Computed values

Calculations on the reaction O-H* + MoO2Cl2 → O-MoO2Cl* + HCl at a full inhibitor layer of (dimethylamino)trimethylsilane (bound by SiMe3(NMe2) + H* → SiC3H9* + C2H7N; 3.1 per nm²) on monoclinic HfO$_2$(-111) hydroxylated to 2.3 OH/nm² at terminal sites and 2.3 OH/nm² at bridging sites (1.31 nm² cell, gas at 10 Pa) with transition-state theory on ωB97M-V//r2SCAN+rVV10 (remark: not checked against measurements; from a constrained structure, not a true saddle; the products lie above the transition state; with estimated vibrations) yield a log k (base 10, k in s⁻¹) for the surface reaction from the adsorbed state at 400 °C of 2.3.
With r2SCAN+rVV10, we obtain for the reaction GaMe3 → C3H8Ga* + H* (by C-H scission, on the surface's metal atoms; GaMe3 = trimethylgallium) at a full inhibitor layer of aniline (bound by aniline → C6H6N* + ½ H2; 4.5 per nm²) on bare TiN(100) (1.78 nm² cell) (remark: not checked against measurements; from a constrained structure, not a true saddle) a ΔE‡ relative to the separated reactants of 1.44 eV, an energy barrier with respect to the adsorbed state of 1.94 eV and a change in transition-state energy due to the inhibitor (inhibited − uninhibited, most favorable site on each) of 1.17 eV.